Simulation summary

AuZnAs [P$\bar{4}$2m, tetragonal] | HSE06 (remark: doubtful: it includes the strain energy of another functional's geometry) | configurational energy (F$\bar{4}$3m ordering taken as zero) 36.76 meV atom⁻¹
Cd3Hg2Te5 [Imm2] | HSE12 | theoretical E$_g$^dir 1.050 eV
SrV$_2$Al$_9$ [P6/mmm, hexagonal] | PBEsol | average volume per atom 17.1 Å³ per atom
TiTaCo$_6$ [Fm$\bar{3}$m, cubic] | r2SCAN | theoretical electronic band gap 0.00 eV
Hf$_4$TiN$_4$ [I4/m, tetragonal] | BEEF-vdW | average volume per atom 12.6 Å³ per atom
SrPbHfNbO$_6$ [P4/nmm, tetragonal], using the BaPbHfNbO$_6$ cell parameters | PBEsol+DMFT | max. long-lived d moment (PM state) 0.420 μB | instantaneous d-shell moment (maximum over sites) 1.482 μB | QP mass enhancement 1.402
Au$_2$Ag$_3$ [R$\bar{3}$m, rhombohedral] | EAM (force field) | lowest optical phonon frequency at Γ (imaginary shown as negative) 32.25 cm-1
SnGe$_{11}$ [C222, orthorhombic] | PBEsol | average volume per atom 23.9 Å³ per atom